According to optB88-vdW on rev-vdW-DF2 geometries, an ordered monolayer of the thiol C10H5F17S (R-SH → RS* + H*, R = 1H,1H,2H,2H-perfluorodecyl, H* on a surface anion) on bare rutile GeO2(110) (2.24 molecules per nm², 2 per cell) (remark: not checked against measurements; sensitive to the slab's thickness) has a reaction energy per molecule (from the uncoated surface and the gas, negative if favourable) of -2.62 eV.
According to r2SCAN meta-GGA, Cl on O's site next to Mg on Ga's site in β-Ga2O3 in C2/m (charge 0, on the Ga site with 6 O at 1.94 to 2.07 Å and the O site with 3 Ga at 1.84 to 1.94 Å) (remark: such values missed their lab check, which had only other elements) has an initial-state Ga 2p binding-energy shift from the perfect crystal (one atom 2.6 Å from the defect's centre) of 0.39 eV, an initial-state Ga 2p binding-energy shift from the perfect crystal (one atom 3.0 Å from the defect's centre) of 0.79 eV, an initial-state Ga 2p binding-energy shift from the perfect crystal (one atom 3.8 Å from the defect's centre, the lower in value of 2 sorts there) of -0.23 eV and an initial-state Ga 2p binding-energy shift from the perfect crystal (one atom 3.8 Å from the defect's centre, the higher in value of 2 sorts there) of -0.15 eV.